At the r2SCAN+rVV10 level, the etch step *TiF + *O + HF(g) + H2O(g) → *TiF-F + *O-H + H2O(g), where F is shared with Ti (HF splitting its H-F bond over TiF and O, with H2O as the proton's relay) on fluorinated anatase TiO2(101), with 5.2 terminal F and 5.2 bridging F per nm² (at a site with one Ti that starts bonded to O at 1.86, O at 1.93, O at 1.93, O at 1.96, O at 2.00 and F at 1.98 Å, 1.16 nm² cell) (remark: the saddle covers only a later part of the step) shows a Ti-F distance at the transition state (a bond that the reaction forms) of 2.05 Å, an O···H distance in the TS, shorter of the two bonds that form of 0.97 Å, a transition-state O-H distance, longer of the two bonds made of 1.15 Å, a scissile F–H bond length in the transition structure of 2.73 Å and a scissile O–H bond length in the transition structure of 1.30 Å.